Simulation summary

Calculations on the neutral Pd(Mg) defect (8-fold site) in Mg3ZrPd4 (space group P4/mmm, tetragonal) (32-atom cell, from the pure elements) with revTPSS (remark: doubtful: it includes the strain energy of another functional's geometry) yield an E_f of 0.9 eV.
Calculations on the neutral Al(Si) defect in LaAl3Si (space group I4mm, tetragonal) (25-atom cell, from the pure elements) with MACE-MPA-0 (machine-learned potential) yield an E_f of -0.1 eV.
With LDA, we obtain for the neutral Al(In) defect (site 1 of 2) in In2Ga2Al3N7 (space group Cm, monoclinic) (28-atom cell, from the pure elements) (remark: doubtful: it includes the strain energy of another functional's geometry) an E_f of -3.0 eV.
With PET-OMAD-S (machine-learned potential), we obtain for a neutral Ti vacancy in TiWSi (space group Pnma) (24-atom cell, from the pure elements) an E_f of 4.1 eV.
With MACE-MPA-0 (machine-learned potential), we obtain for the neutral v(Ga) defect in TaMn4Ga (space group F-43m, cubic) (24-atom cell, from the pure elements) an E_f of 3.0 eV.
With LDA, we obtain for a neutral Se vacancy (site 3 of 4) in SnGeSi2Se8 (space group C2) (48-atom cell, from the pure elements) (remark: doubtful: it includes the strain energy of another functional's geometry) an E_f of 1.6 eV.
Calculations on the neutral Zr(i) defect in Sc6ZrSe8 (space group I4/mmm, tetragonal) (30-atom cell, from the pure elements) with PET-MAD-S 1.6 (machine-learned potential) yield an E_f of 0.6 eV.
Calculations on the neutral Li(Fe) defect in LiFeO3 (space group R-3, rhombohedral) (40-atom cell, from the pure elements) with HSE (remark: doubtful: it includes the strain energy of another functional's geometry) yield an E_f of 6.3 eV.
Calculations on the neutral Te(Zn) defect (next to 1 S and 3 Te) in ordered ZnS0.125Se0.125Te0.75 (space group Pmm2, orthorhombic) (32-atom cell, from the pure elements) with LDA (remark: doubtful: it includes the strain energy of another functional's geometry) yield an E_f of 2.5 eV.
Calculations on the neutral v(In) defect (site 1 of 3) in In5Al (space group Cmmm, orthorhombic) (36-atom cell, Al-rich) with optPBE-vdW (remark: doubtful: it includes the strain energy of another functional's geometry) yield an E_f of 0.0 eV.
Calculations on the neutral v(In) defect (site 1 of 7) in In7N2P2Sb3 (space group R3m, rhombohedral) (42-atom cell, from the pure elements) with AM05 (remark: doubtful: it includes the strain energy of another functional's geometry) yield an E_f of -0.3 eV.
Calculations on the neutral v(Rh) defect (next to 11 Pt and 1 Rh) in Rh3Pt13 (space group Amm2, orthorhombic) (32-atom cell, Rh-rich) with LDA (remark: doubtful: it includes the strain energy of another functional's geometry) yield an E_f of 1.3 eV.
With GGA-PBEsol, we obtain for a neutral Sn vacancy (site 2 of 6) in Sn3Ge3Si (space group Imm2) (28-atom cell, from the pure elements) (remark: doubtful: a label or description may not fit the structure that was computed) an E_f of 1.7 eV.
With HSE, we obtain for the neutral S(i) defect in ordered Mg0.2Cd0.4Hg0.4S (space group Imm2, orthorhombic) (30-atom cell, from the pure elements) (remark: doubtful: it includes the strain energy of another functional's geometry) an E_f of 1.6 eV.
With TM, we obtain for a neutral S-on-Sn antisite in PbSnS2 (space group R-3m) (32-atom cell, from the pure elements) (remark: doubtful: it includes the strain energy of another functional's geometry) an E_f of 1.8 eV.
With r²SCAN, we obtain for the neutral v(O) defect (5-fold site) in Na4UO5 (space group I4/m, tetragonal) (40-atom cell, from the pure elements) (remark: doubtful: it includes the strain energy of another functional's geometry) an E_f of 5.2 eV.
With r²SCAN, we obtain for the neutral P(In) defect in ordered In0.25Ga0.5Al0.25P (space group Pmm2, orthorhombic) (32-atom cell, from the pure elements) an E_f of 2.7 eV.
With r²SCAN, we obtain for a neutral H interstitial in In6GaN7 (space group R-3) (28-atom cell, from the pure elements) an E_f of 1.2 eV.
With GGA-PBEsol, we obtain for a neutral Pb vacancy in PbCd3SeTe3 (space group Pmm2) (32-atom cell, from the pure elements) an E_f of 1.4 eV.
With LDA, we obtain for a neutral N vacancy in Zr6CN2 (space group P-31m) (27-atom cell, from the pure elements) (remark: doubtful: it includes the strain energy of another functional's geometry) an E_f of 4.8 eV.
Calculations on the neutral v(Cd) defect (next to 2 S and 2 Se) in ordered CdS0.25Se0.75 (space group Pmm2, orthorhombic) (32-atom cell, from the pure elements) with GGA-PBEsol yield an E_f of 3.5 eV.
Calculations on the neutral N(i) defect in CaPdIn5 (space group P4/mmm, tetragonal) (28-atom cell, from the pure elements) with r²SCAN (remark: doubtful) yield an E_f of 0.6 eV.
With PET-OMat-S+D3(BJ) (machine-learned potential), we obtain for the neutral v(Br) defect in CsScCdBr6 (space group P312, trigonal) (27-atom cell, from the pure elements) an E_f of 2.9 eV.
Calculations on a neutral Te interstitial in Cd5HgSeTe5 (space group P3m1) (36-atom cell, from the pure elements) with r2SCAN-L (remark: doubtful: it includes the strain energy of another functional's geometry) yield an E_f of 1.2 eV.
Calculations on the neutral v(Al) defect in Ta2Co2AlSb (space group I-42d, tetragonal) (24-atom cell, from the pure elements) with GGA-PBEsol yield an E_f of 5.1 eV.
Calculations on the neutral In(Ga) defect in ordered In0.25Ga0.5Al0.25As (space group C2/m, monoclinic) (32-atom cell, from the pure elements) with HSE (remark: doubtful: it includes the strain energy of another functional's geometry) yield an E_f of 0.1 eV.
With r2SCAN+rVV10, we obtain for the neutral v(Ni) defect (5-fold site) in Y2MnNi3Ga4 (space group P-4m2, tetragonal) (30-atom cell, from the pure elements) (remark: doubtful: it includes the strain energy of another functional's geometry) an E_f of 1.0 eV.
With HSE, we obtain for the neutral Va(V) defect in V2W (space group I4/mmm, tetragonal) (27-atom cell, V-rich) (remark: doubtful: it includes the strain energy of another functional's geometry) an E_f of 3.6 eV.
Calculations on the neutral Se(Te) defect in Zn3Se2Te (space group P3m1, trigonal) (24-atom cell, from the pure elements) with LDA (remark: doubtful: it includes the strain energy of another functional's geometry) yield an E_f of -0.4 eV.
With optB88-vdW, we obtain for the neutral Si(Ti) defect in ordered Hf0.5Ti0.5Si2 (space group Pmma, orthorhombic) (48-atom cell, from the pure elements) (remark: doubtful: it includes the strain energy of another functional's geometry) an E_f of 4.6 eV.
Calculations on the neutral Al(i) defect in InAlS3 (space group C2/m, monoclinic) (30-atom cell, from the pure elements) with r2SCAN+D3(BJ)-ATM yield an E_f of -1.2 eV.
With PET-OMAD-S (machine-learned potential), we obtain for the neutral Ga(In) defect in ordered In0.5Ga0.5S0.5Se0.5 (space group Pmn2_1, orthorhombic) (32-atom cell, from the pure elements) an E_f of 0.0 eV.